With r²SCAN, we obtain for the Rb₁₆B₈O₂₁(11-1) surface (#1) a surface energy of 0.33 J/m2.
With r²SCAN, we obtain for the Ba₃Ca₄H₁₂BrCl(0001) surface (#174) a surface energy of 0.54 J/m2.
Calculations on the (100) surface of ZnBeTe2 (Cmmm) with r²SCAN yield a surface energy of 0.29 J/m2.
With r2SCAN+rVV10, we obtain for the (210) surface of PdP4F12 (I-43m) a surface energy of 0.11 J/m2.
Calculations on the pyrochlore Gd₂Pd₂O₇(110) surface with r²SCAN yield a surface energy of 1.61 J/m2.
With r²SCAN, we obtain for the Cu₄ZnSi₂S₇(010) surface (#9) a surface energy of 0.46 J/m2.
With r²SCAN, we obtain for the (21-31) surface of HfTiCu (P63/mmc) a surface energy of 1.96 J/m2.
Calculations on the (11-22) surface of Nb3W2Si3C (P63/mcm) with r2SCAN+rVV10 yield a surface energy of 2.65 J/m2.
With r²SCAN, we obtain for the PtBe(111) surface (#198) a surface energy of 1.91 J/m2.
With GGA-PBEsol, we obtain for the (10-17) surface of AlTi6O3 (P63/mmc) a surface energy of 2.09 J/m2.
Calculations on the FeNi₂Rh(111) surface (#123) with r²SCAN yield a surface energy of 2.18 J/m2.
With r2SCAN+rVV10, we obtain for the (110) surface of InGa3As4 (P-43m) a surface energy of 0.79 J/m2.
Calculations on the YCuAs₂(103) surface (#129) with r2SCAN+rVV10 yield a surface energy of 1.21 J/m2.
Calculations on the Rh₃Ir(20-21) surface (#194) with r²SCAN yield a surface energy of 2.41 J/m2.
Calculations on the RhSF(102) surface (#131) with r²SCAN (remark: perhaps lowered by a distortion) yield a surface energy of 0.85 J/m2.
Calculations on the PtGeTe(302) surface (#198) with r²SCAN yield a surface energy of 1.02 J/m2.
With r²SCAN, we obtain for the cubic HfW₂O₈(100) surface a surface energy of 0.64 J/m2.
Calculations on the (101) surface of Cs2PdI2Cl4 (I4/mmm) with r²SCAN (remark: may be polar) yield a surface energy of 0.20 J/m2.
Calculations on the (101) surface of K4SiSe2S2 (P21212) with r2SCAN+rVV10 yield a surface energy of 0.31 J/m2.
Calculations on the Cs₂Cd₆S₇(100) surface (#102) with r2SCAN+rVV10 yield a surface energy of 0.43 J/m2.
Calculations on the BaPdPt₂(0001) surface (#166) with GGA-PBEsol yield a surface energy of 0.97 J/m2.
Calculations on the (110) surface of Y5Pt2In4 (Pbam) with r²SCAN yield a surface energy of 1.24 J/m2.
With r²SCAN, we obtain for the LaFe₄P₂(201) surface (#136) a surface energy of 1.44 J/m2.
With r²SCAN, we obtain for the NiAl₆TiO₁₂(3-2-12) surface (#148) a surface energy of 1.77 J/m2.